CsCr(SO4)2 [P-3, #147] by r2SCAN+U => electron density of states mass 26 m_e, effective density of conduction states at 300 K 3.3e+21 per cm³, distance to the next conduction band of its spin 0.00 eV, distance to the conduction bottom of the other spin 0.81 eV, hole mass 14 m_e, hole density of states mass 13 m_e
C2H4CdN8O2 [P-1, #2] by r2SCAN+rVV10 => electron density of states mass 6.7 m_e, effective density of conduction states at 300 K 4.3e+20 per cm³, distance to the next conduction band 0.04 eV, hole mass 3.2 m_e, hole density of states mass 3.7 m_e, effective density of valence states at 300 K 1.8e+20 per cm³
Ca3Cr3(PO4)4 [P-1, #2] by r2SCAN+U => electron density of states mass 15 m_e, effective density of conduction states at 300 K 1.4e+21 per cm³, distance to the next conduction band of its spin 0.00 eV, distance to the conduction bottom of the other spin 0.03 eV, hole mass 13 m_e, hole density of states mass 9.2 m_e
NaVOF4 [P2_1/c, #14] by r2SCAN => electron density of states mass 45 m_e, effective density of conduction states at 300 K 7.5e+21 per cm³, distance to the next conduction band 0.00 eV, hole mass 9.9 m_e, hole density of states mass 8.9 m_e, effective density of valence states at 300 K 6.6e+20 per cm³
Cs2NaAsF6 [Fm-3m, #225] by r2SCAN => electron density of states mass 9.4 m_e, effective density of conduction states at 300 K 7.2e+20 per cm³, distance to the next conduction band 0.00 eV, hole mass 6.5 m_e, hole density of states mass 18 m_e, effective density of valence states at 300 K 1.8e+21 per cm³
Ca2SnSe4 [Cmmm] by r2SCAN+rVV10 => electron density of states mass 0.36 m_e, effective density of conduction states at 300 K 5.4e+18 per cm³, distance to the next conduction band 2.27 eV, hole mass 0.59 m_e, hole density of states mass 0.76 m_e, effective density of valence states at 300 K 1.7e+19 per cm³
SrTaO2N [Cc, #9] by r2SCAN => electron density of states mass 0.58 m_e, effective density of conduction states at 300 K 1.1e+19 per cm³, distance to the next conduction band 0.07 eV, hole mass 0.88 m_e, hole density of states mass 2.7 m_e, effective density of valence states at 300 K 1.1e+20 per cm³
C8H13N3O5 [P2_1, #4] by r2SCAN+rVV10 => electron density of states mass 6.8 m_e, effective density of conduction states at 300 K 4.4e+20 per cm³, distance to the next conduction band 0.00 eV, hole mass 15 m_e, hole density of states mass 11 m_e, effective density of valence states at 300 K 9.1e+20 per cm³